Relaxed structures from a DFT study of the reaction AlCl3* → AlCl2* + Cl* on Al-terminated Al3Ti(110) precovered with 6.4 I per nm²

They can include metastable forms and reference structures, such as a clean host or a free molecule. Learned potentials proposed many of the starting structures, and made any amorphous part.

A slab (Al66I9Ti18), relaxed in rev-vdW-DF2 with the first 48 atoms held:
93
Lattice="10.842 0 0 -2.7105 12.9145 0 0 0 27.5" pbc="T T F"
Al 1.355 2.152 6
Al 4.066 2.152 6
Al 6.776 2.152 6
Al 9.487 2.152 6
Al -1.355 6.457 6
Al 1.355 6.457 6
Al 4.066 6.457 6
Al 6.776 6.457 6
Al -1.355 10.762 6
Al 1.355 10.762 6
Al 4.066 10.762 6
Al 6.776 10.762 6
Al 0 0 7.355
Ti 2.711 0 7.355
Al 5.421 0 7.355
Ti 8.132 0 7.355
Ti 0 4.305 7.355
Al 2.71 4.305 7.355
Ti 5.421 4.305 7.355
Al 8.132 4.305 7.355
Al 0 8.61 7.355
Ti 2.711 8.61 7.355
Al 5.421 8.61 7.355
Ti 8.131 8.61 7.355
Al 1.355 2.152 8.71
Al 4.066 2.152 8.71
Al 6.776 2.152 8.71
Al 9.487 2.152 8.71
Al -1.355 6.457 8.71
Al 1.355 6.457 8.71
Al 4.066 6.457 8.71
Al 6.776 6.457 8.71
Al -1.355 10.762 8.71
Al 1.355 10.762 8.71
Al 4.066 10.762 8.71
Al 6.776 10.762 8.71
Ti 0 0 10.066
Al 2.711 0 10.066
Ti 5.421 0 10.066
Al 8.132 0 10.066
Al 0 4.305 10.066
Ti 2.71 4.305 10.066
Al 5.421 4.305 10.066
Ti 8.132 4.305 10.066
Ti 0 8.61 10.066
Al 2.711 8.61 10.066
Ti 5.421 8.61 10.066
Al 8.131 8.61 10.066
Al 1.367 2.168 11.362
Al 4.059 2.17 11.362
Al 6.776 2.181 11.387
Al 9.5 2.151 11.416
Al 1.341 6.447 11.368
Al -1.355 6.457 11.371
Al 4.066 6.458 11.429
Al 6.791 6.468 11.368
Al 1.355 10.733 11.387
Al 4.073 10.744 11.361
Al 6.765 10.746 11.362
Al -1.369 10.763 11.415
Ti 8.143 0.015 12.729
Ti -0.011 12.899 12.731
Ti 0.02 4.273 12.83
Ti 5.445 4.3 12.835
Ti 2.685 8.615 12.835
Ti 8.111 8.641 12.83
Al 0 0 12.945
Al 2.743 4.303 12.923
Al 8.164 4.28 12.894
Al -0.034 8.634 12.894
Al 5.388 8.612 12.924
Al 5.421 0 12.964
Al 6.833 2.023 14.04
Al 1.336 2.148 14.033
Al 4.095 2.134 14.012
Al 6.716 6.392 13.979
Al -1.356 6.457 13.992
Al 1.415 6.523 13.979
Al 4.037 10.782 14.013
Al 6.794 10.768 14.034
Al 1.299 10.891 14.04
Al 9.501 2.092 14.233
Al -1.37 10.822 14.233
Al 4.066 6.458 14.252
I 6.196 3.656 15.977
I 0.224 5.227 15.986
I 7.906 7.687 15.986
I 1.931 9.256 15.976
I 2.735 1.897 16.34
I 5.394 11.01 16.343
I 9.613 1.799 16.825
I -1.484 11.114 16.825
I 4.065 6.457 16.886
